1. Na2HgSiS4 (I-42m, tetragonal), under uniaxial strain of -4.5% in the [110] direction, other dimensions fixed: PET-OMAD-S (machine-learned potential) strain energy 11.32 meV/atom, uniaxial tensile stress (negative in compression) -3.433 GPa